## Hf4C3Ge [P63/mmc, hexagonal], neutral hafnium-site vacancy (3-fold site), pure-element reservoirs, 48-atom supercell
PBEsol results
remark: doubtful
formation energy: 5.76 eV

## Sr2RuRhSi2 [P-4m2, tetragonal], neutral boron at an interstitial site, pure-element reservoirs, 24-atom supercell
HSE06 results
remark: doubtful: it includes the strain energy of another functional's geometry
formation energy: 1.22 eV